Simulation summary

Formula, Case, Method, Shortest Ge-I distance [Å]
gaseous GeI4⁺, "doublet, rearranged, cation of: germanium tetraiodide", ωB97X-D3(BJ), 2.418